Simulation summary

With r2SCAN, we obtain for a random fcc Cu0.5Pd0.5 alloy a mean Bader partial charge of Cu of 0.18 e and a mean Bader partial charge of Pd of -0.18 e.